First-principles data

Task: estimate the rev-vdW-DF2 result for the band of the symmetric C-H stretch of CH2 bonded to C and Zn (one mode per cell) at the reacting site before the step ZnEt* → Zn* + Et* (earlier: ZnEt2 dissociates at its bond to Et) on uncovered (111) face of iridium (1.0 nm² cell) (remark: not checked against measurements).
Answer: infrared intensity (per cell, field normal to the surface) 2.3 km/mol

Q: What does rev-vdW-DF2 give for the band of the bend of CH bonded to two C and Ru (the 2nd highest in wavenumber of 5 such; one mode per cell) at the reacting site before the step O-Ru(C5H5)* + HCOOH → O-Ru(O2CH)* + CpH (earlier: RuCp2 binds at O-H and loses Cp as CpH) on α-cristobalite SiO2(101) surface with 4.9 single silanol groups per nm² (1.6 nm² cell) (remark: not checked against measurements)?
A: The infrared intensity (per cell, field normal to the surface) is 0.0 km/mol.

Task: estimate the GGA-PBEsol result for the band of the symmetric Rh-O stretch of O bonded to three Rh (2 modes per cell) at the reacting site after the step O2 → O* + O* (O2 dissociates at its O-O bond) on bare Rh(111) (1.0 nm² cell) (remark: not checked against measurements; the product may have lower forms).
Answer: infrared intensity (per cell, field normal to the surface) 9.2 km/mol

Q: What does rev-vdW-DF2 give for the band of the bend of OH bonded to two Hf (the higher in wavenumber of 2 such; one mode per cell) at the reacting site after the step O-H* + SiMe3(NMe2) → O-SiMe3* + HNMe2 on amorphous HfO2 with a surface OH density of 6.7 nm⁻² (1.2 nm² cell) (remark: not checked against measurements; one small patch, and a learned potential made the glass; the product may have lower forms)?
A: The infrared intensity (per cell, field normal to the surface) is 7.7 km/mol.

Q: What does GGA-PBEsol give for the band of the Mo-O stretch of O bonded to Ga and Mo (mixed with the Ga-O stretch of O bonded to Ga and Mo; one mode per cell) at the reacting site after the step O-H* + MoO2Cl2 → O-MoO2Cl* + HCl on amorphous InGaZnO4 with a surface OH density of 6.9 nm⁻² (1.2 nm² cell) (remark: not checked against measurements; one small patch, and a learned potential made the glass; the product may have lower forms)?
A: The infrared intensity (per cell, field normal to the surface) is 3.2 km/mol.

Task: estimate the GGA-PBEsol result for the band of the N-H stretch of hydrogen-bonded NH2 bonded to Hf and Si (one mode per cell) at the reacting site after the step N-H* + Hf(NMe2)4 → N-Hf(NMe2)3* + HNMe2 on β-Si3N4(10-10) with 4.5 NH2 and 4.5 NH per nm² (1.3 nm² cell) (remark: not checked against measurements; the product may have lower forms; rough, from few k-points).
Answer: infrared intensity (per cell, summed over both in-plane directions) 1300 km/mol

Q: What does GGA-PBEsol give for the band of the antisymmetric Ru-O stretch of O bonded to three Ru and Ti (one mode per cell) at the reacting site after the step TiCl4 → TiCl3* + Cl* on Ru(0001) with hcp-site O at one-quarter-monolayer coverage in a (2×2) arrangement (1.0 nm² cell) (remark: not checked against measurements; the product may have lower forms)?
A: The infrared intensity (per cell, field normal to the surface) is 0.1 km/mol.

Task: estimate the r2SCAN+rVV10 result for the band of the antisymmetric Si-C stretch of C bonded to four Si (mixed with the bend of SiH bonded to C and two Si; skeletal bend at C bonded to four Si; one mode per cell) at the reacting site after the step SiH2Cl2(g) → SiHCl2* + H* (at the two atoms of one dimer (bare Si and bare C)) on clean Si(001)-2×1 (2.4 nm² cell) (remark: not checked against measurements; the product may have lower forms; less sure, as it couples to atoms that were held).
Answer: infrared intensity (per cell, field normal to the surface) 0.0 km/mol

Task: estimate the GGA-PBEsol result for the band of the antisymmetric Hf-N stretch of N bonded to two C and Hf (mixed with the rock of CH3 bonded to N; symmetric N-C stretch of CH3 bonded to N; one mode per cell) at the reacting site after the step O-H* + Hf(NMe2)4 → O-Hf(NMe2)3* + HNMe2 on Ge(100)-(2×1) with 0.5 ML OH and 0.5 ML H (one of each on every dimer, OH all on one side of the row) (1.3 nm² cell) (remark: not checked against measurements; another conformer than in r2SCAN+rVV10; the product may have lower forms; rough, from few k-points).
Answer: infrared intensity (per cell, summed over both in-plane directions) 71 km/mol

Q: What does rev-vdW-DF2 give for the band of the O-H stretch of OH bonded to two Al (the higher in wavenumber of 2 such; 2 modes per cell) at the reacting site before the step O-H* + Ru(EtCp)2 → O-Ru(EtCp)* + EtCpH on hydroxylated α-Al2O3(0001) with a bridging OH density of 15.3 nm⁻² (1.4 nm² cell) (remark: not checked against measurements)?
A: The infrared intensity (per cell, field normal to the surface) is 20 km/mol.

Q: What does r2SCAN+rVV10 give for the band of the bend of OH bonded to two Sr (mixed with the Ti-O stretch of OH bonded to two Sr and Ti; skeletal bend at OH bonded to two Sr and Ti; 5 modes per cell) on hydroxylated tetragonal SrTiO3(001), SrO-ended, with 3.3 OH that bridge two Sr and 3.3 lattice OH per nm² (1.2 nm² cell) (remark: not checked against measurements; the real surface's full reconstruction is left out)?
A: The infrared intensity (per cell, field normal to the surface) is 0.1 km/mol.

Q: What does rev-vdW-DF2 give for the band of the C-H stretch of CH2 bonded to C and two Mo (the higher in wavenumber of 2 such; one mode per cell) at the reacting site after the step Et* → CH2=CH2* + H* (earlier: Et is adsorbed alone) on uncovered (110) face of molybdenum (1.1 nm² cell) (remark: not checked against measurements; the product may have lower forms)?
A: The infrared intensity (per cell, field normal to the surface) is 1.2 km/mol.

Q: What does GGA-PBEsol give for the band of the symmetric Hf-N stretch of N bonded to two C and Hf (one mode per cell) at the reacting site after the step O-H* + Hf(NMe2)4 → O-Hf(NMe2)3* + HNMe2 on hydroxylated MgO(111) surface (13.1 bridging OH/nm²) (0.9 nm² cell) (remark: not checked against measurements; the product may have lower forms; less sure, as it couples to atoms that were held; rough, from few k-points)?
A: The infrared intensity (per cell, summed over both in-plane directions) is 47 km/mol.